DFT results

| formula | symmetry | method | electron effective mass m* (in-plane) [m0] | conduction-band density-of-states effective mass [m0] | electron effective density of states (Nc) at 300 K [per cm³] | energy separation between the two lowest conduction bands [eV] | effective mass (holes) [m0] | intralayer hole effective mass [m0] |
|---|---|---|---|---|---|---|---|---|
| gallium monochloride (GaCl) | C2/m | r2SCAN+rVV10 | 0.44 | 0.61 | 1.2e+19 | 0.74 | 0.17 | 0.11 |